Calculated properties

a single S adatom on Co(0001) | RPBE (remark: not checked against measurements) | adsorption energy from the free atom (negative if bound) -4.729 eV
one adsorbed Ru atom on an Pd(111) substrate | RPBE (remark: the same calculation in r2SCAN+rVV10 missed its lab check on metal adatoms; the slab's magnetism may be an artefact) | adsorption energy from the free atom (negative if bound) -3.524 eV
isolated Ru adatom on Ru(0001) with 0.25 ML of Ta substituted into the surface layer | r²SCAN+rVV10 (remark: this method missed its lab check on metal adatoms; functionals disagree on its spin; the added element's arrangement is assumed) | adsorption energy from the free atom (negative if bound) -5.568 eV
isolated Ru atom on Cu(111) precovered with 1/4 monolayer of I | PBEsol (remark: the same calculation in r2SCAN+rVV10 missed its lab check on metal adatoms; the adatom is metastable, as it's lower once it enters or rearranges the surface; functionals disagree on its spin; the added element's arrangement is assumed) | adsorption energy from the free atom (negative if bound) -5.161 eV
a single Cu adatom on one layer of pseudomorphic Pt on W(110) | RPBE (remark: the same calculation in r2SCAN+rVV10 missed its lab check on metal adatoms; the added element's arrangement is assumed) | adsorption energy from the free atom (negative if bound) -2.516 eV
isolated Ru adatom on Mo(110) with 25% Zr in the top layer | r²SCAN+rVV10 (remark: this method missed its lab check on metal adatoms; the added element's arrangement is assumed) | adsorption energy from the free atom (negative if bound) -6.309 eV
single Cu adatom on one pseudomorphic layer of Pt grown on Ir(111) | r²SCAN+rVV10 (remark: this method missed its lab check on metal adatoms; the added element's arrangement is assumed) | adsorption energy from the free atom (negative if bound) -3.448 eV
F adatom on bare AlN(10-10) | HSE06+D3(BJ)//r²SCAN+rVV10 (remark: not checked against measurements) | adsorption energy from the free atom (negative if bound) -4.569 eV
a single Zr adatom on bare Si(100), with buckled dimers (p(2×2)) | rev-vdW-DF2 (remark: the same calculation in r2SCAN+rVV10 missed its lab check on metal adatoms) | adsorption energy from the free atom (negative if bound) -6.423 eV
molybdenum adatom on vanadium (110) | PBEsol (remark: the same calculation in r2SCAN+rVV10 missed its lab check on metal adatoms) | adsorption energy from the free atom (negative if bound) -5.896 eV
isolated Rh adatom on Rh(111) with 0.25 ML of Ni substituted into the surface layer | r²SCAN+rVV10 (remark: this method missed its lab check on metal adatoms; functionals disagree on its spin; the added element's arrangement is assumed) | adsorption energy from the free atom (negative if bound) -4.293 eV
a single Cu adatom on bare GaAs(110) | r²SCAN+rVV10 (remark: this method missed its lab check on metal adatoms; the adatom is metastable, as it's lower once it enters or rearranges the surface) | adsorption energy from the free atom (negative if bound) -2.474 eV
one adsorbed Mo atom on an Ag(100) substrate | PBEsol (remark: the same calculation in r2SCAN+rVV10 missed its lab check on metal adatoms) | adsorption energy from the free atom (negative if bound) -2.496 eV
a single Co adatom on one layer of pseudomorphic Ru on Ta(110) | RPBE (remark: the same calculation in r2SCAN+rVV10 missed its lab check on metal adatoms; it's partly embedded in the top layer; functionals disagree on its spin; the clean slab's structure differs between functionals; the added element's arrangement is assumed) | adsorption energy from the free atom (negative if bound) -3.977 eV
one adsorbed Co atom on an Al(111) substrate | PBEsol (remark: the same calculation in r2SCAN+rVV10 missed its lab check on metal adatoms; functionals disagree on its spin) | adsorption energy from the free atom (negative if bound) -4.297 eV
single Ti atom adsorbed on monolayer 1T-HfS2 | PBEsol (remark: the same calculation in r2SCAN+rVV10 missed its lab check on metal adatoms) | adsorption energy from the free atom (negative if bound) -5.333 eV